Simulation summary

Ba3Zn2In2 (space group C2/m) by DFT (r2SCAN) → unscreened plasma energy of the conduction electrons 2.54 eV, minimum Drude plasma frequency over polarization directions 1.17 eV, lowest bulk plasmon energy 9.11 eV, localized surface plasmon resonance quality factor −ε1/ε2 at 633 nm 0.56, solar absorptivity of the opaque material 44 %, daylight transmittance of a 10 nm film 43 %
monoclinic WNi2Pt6 (space group C2/m, no. 12) by DFT (r2SCAN) → unscreened plasma energy of the conduction electrons 3.54 eV, minimum Drude plasma frequency over polarization directions 3.20 eV, localized surface plasmon resonance quality factor −ε1/ε2 at 633 nm 0.34, solar absorptivity of the opaque material 29 %, daylight transmittance of a 10 nm film 12 %, spectral width of the hyperbolic regime 0.00 eV
tetragonal Nb2VPd (space group P4/mmm, no. 123) by DFT (r2SCAN) → unscreened plasma energy of the conduction electrons 5.19 eV, minimum Drude plasma frequency over polarization directions 5.13 eV, lowest bulk plasmon energy 10.84 eV, localized surface plasmon resonance quality factor −ε1/ε2 at 633 nm 0.15, solar absorptivity of the opaque material 35 %, daylight transmittance of a 10 nm film 13 %
cubic Y6CoIn2 (space group Fm-3m, no. 225) by DFT (r2SCAN) → unscreened plasma energy of the conduction electrons 2.11 eV, lowest bulk plasmon energy 12.07 eV, localized surface plasmon resonance quality factor −ε1/ε2 at 633 nm 0.02, solar absorptivity of the opaque material 47 %, daylight transmittance of a 10 nm film 29 %, ⟨ε2^inter⟩ (800–2500 nm) 33
tetragonal CaRu2SiP (space group I4mm, no. 107) by DFT (r2SCAN) → unscreened plasma energy of the conduction electrons 4.00 eV, minimum Drude plasma frequency over polarization directions 3.91 eV, lowest bulk plasmon energy 20.13 eV, solar absorptivity of the opaque material 52 %, daylight transmittance of a 10 nm film 28 %, spectral width of the hyperbolic regime 0.00 eV
tetragonal La2PdPt4Ge3 (space group P-4m2, no. 115) by DFT (r2SCAN) → unscreened plasma energy of the conduction electrons 4.18 eV, minimum Drude plasma frequency over polarization directions 2.67 eV, lowest bulk plasmon energy 13.44 eV, localized surface plasmon resonance quality factor −ε1/ε2 at 633 nm 0.06, solar absorptivity of the opaque material 44 %, daylight transmittance of a 10 nm film 31 %
cubic RbNa2Ge17 (space group Fd-3m, no. 227) by DFT (r2SCAN) → unscreened plasma energy of the conduction electrons 2.77 eV, lowest bulk plasmon energy 1.36 eV, width of the transparency window above the plasmon 0.00 eV, solar absorptivity of the opaque material 56 %, daylight transmittance of a 10 nm film 38 %, ⟨ε2^inter⟩ (800–2500 nm) 12
ErRh3Si2 (space group Imma) by DFT (r2SCAN) → unscreened plasma energy of the conduction electrons 2.61 eV, minimum Drude plasma frequency over polarization directions 1.72 eV, lowest bulk plasmon energy 19.83 eV, solar absorptivity of the opaque material 46 %, daylight transmittance of a 10 nm film 23 %, spectral width of the hyperbolic regime 0.00 eV
hexagonal Ta2Cr3Ge (space group P63/mmc, no. 194) by DFT (r2SCAN) → unscreened plasma energy of the conduction electrons 2.76 eV, minimum Drude plasma frequency over polarization directions 2.70 eV, lowest bulk plasmon energy 21.47 eV, solar absorptivity of the opaque material 39 %, daylight transmittance of a 10 nm film 15 %, spectral width of the hyperbolic regime 0.00 eV
Mg3Pd12Ag (space group P4/mmm) by DFT (r2SCAN) → unscreened plasma energy of the conduction electrons 5.33 eV, minimum Drude plasma frequency over polarization directions 5.23 eV, localized surface plasmon resonance quality factor −ε1/ε2 at 633 nm 0.54, solar absorptivity of the opaque material 31 %, daylight transmittance of a 10 nm film 27 %, spectral width of the hyperbolic regime 0.00 eV
tetragonal Mg4Rh5Sn (space group P4/mmm, no. 123) by DFT (r2SCAN) → unscreened plasma energy of the conduction electrons 5.26 eV, minimum Drude plasma frequency over polarization directions 4.09 eV, lowest bulk plasmon energy 15.97 eV, localized surface plasmon resonance quality factor −ε1/ε2 at 633 nm 0.35, solar absorptivity of the opaque material 37 %, daylight transmittance of a 10 nm film 32 %
tetragonal SrScZn2 (space group P4/mmm, no. 123) by DFT (r2SCAN) → unscreened plasma energy of the conduction electrons 4.04 eV, minimum Drude plasma frequency over polarization directions 1.67 eV, lowest bulk plasmon energy 11.61 eV, localized surface plasmon resonance quality factor −ε1/ε2 at 633 nm 0.17, solar absorptivity of the opaque material 42 %, daylight transmittance of a 10 nm film 32 %